Calculated properties

The (110) surface plane of Ag2GeTe3 [Cmc21, #36] (19.8 Å film) was studied in HISS, where its electron affinity equals 4.4 eV. A (101)-oriented film of Co2Fe6N (about 8 Å thick (on the ordered crystal's own axes), with Cu for the outermost Co) was studied in r2SCAN, where its work function equals 4.7 eV.